Calculations on trigonal Ca2VO3 (space group P-3m1) (gap: HSE06, wavelength: 589, thickness: 500) with r²SCAN+U with independent particles and HSE06's gap, at 589 nm yield a sub-direct-gap refractive index n(589 nm) of 2.09 and a birefringence Δn at 589 nm for a photon energy below the direct gap of 0.081.
Calculations on HfV2O6 (space group Pbcn) (gap: HSE06, wavelength: 589, thickness: 500) with r²SCAN+U with independent particles and HSE06's gap, at 589 nm yield a sub-direct-gap refractive index n(589 nm) of 2.61 and a birefringence Δn at 589 nm for a photon energy below the direct gap of 0.326.
Calculations on orthorhombic K2ZnTe2 (space group Ibam) (gap: G0W0, wavelength: 589, thickness: 500) with r²SCAN+rVV10 with independent particles and G0W0's gap, at 589 nm yield a sub-direct-gap refractive index n(589 nm) of 2.20 and a birefringence Δn at 589 nm for a photon energy below the direct gap of 0.117.
Calculations on cubic Mg3NiO4 (space group Pm-3m) (gap: HSE06, wavelength: 589, thickness: 500) with r²SCAN+U with independent particles and HSE06's gap, at 589 nm yield a sub-direct-gap refractive index n(589 nm) of 1.85 and a birefringence Δn at 589 nm for a photon energy below the direct gap of 0.000.